{"compound": "Hf4C2TeSe", "space_group": "P-6m2", "method": "DFT (r2SCAN)", "formation energy [eV/atom]": -1.1}
{"compound": "potassium mercury selenide K2HgSe2", "space_group": "C2/m", "method": "PET-OMat-S (machine-learned potential)", "formation energy [eV/atom]": -0.9}
{"compound": "Ba5Sb2OTe", "space_group": "P4/mmm", "method": "DFT (LDA)", "remark": "doubtful: it includes the strain energy of another functional's geometry", "formation energy [eV/atom]": -1.6}
{"compound": "WSn3S4Se4", "space_group": "R3m", "method": "SevenNet-l3i5 (machine-learned potential)", "formation energy [eV/atom]": -0.4}
{"compound": "intermetallic Pd3Mg", "space_group": "I4/mmm", "method": "MACE-MPA-0 (machine-learned potential)", "formation energy [eV/atom]": -0.5}
{"compound": "intermetallic MnCo5Ga2", "space_group": "I4/mmm", "method": "MS-PBEl", "remark": "doubtful: it includes the strain energy of another functional's geometry", "formation energy [eV/atom]": -0.2}
{"compound": "scandium manganese copper silicide Sc2MnCuSi4", "space_group": "Amm2", "method": "MS-B86bl", "remark": "doubtful: it includes the strain energy of another functional's geometry", "formation energy [eV/atom]": -0.4}
{"compound": "hafnium tin telluride Hf2Sn3Te10", "space_group": "C2/m", "method": "PET-MAD-S 1.6 (machine-learned potential)", "remark": "doubtful: it includes the strain energy of another functional's geometry", "formation energy [eV/atom]": -0.5}
{"compound": "vanadium tin oxide VSnO2", "space_group": "R-3m", "method": "DFT (r2SCAN)", "formation energy [eV/atom]": -1.9}
{"compound": "cobalt magnesium germanide CoMgGe", "space_group": "P4/nmm", "method": "MACE-MPA-0 (machine-learned potential)", "formation energy [eV/atom]": -0.3}
{"compound": "intermetallic Mg3NiAu2", "space_group": "P4/mmm", "method": "LAK", "remark": "doubtful: it includes the strain energy of another functional's geometry", "formation energy [eV/atom]": -0.4}
{"compound": "CdHg4STe4", "space_group": "Imm2", "method": "PET-OMAD-S (machine-learned potential)", "formation energy [eV/atom]": -0.2}